crystal & system & theory & d_min(C–Ir), adsorbate C to surface Ir [Å] & d(C–H) in the adsorbate [Å] \\
\hline
CH3/Ir(111) (methylcyclopentadienyl precoverage 1.9 nm⁻²) & in-plane cell area 1.61 nm² & rev-vdW-DF2 & 2.12 & 1.10 \\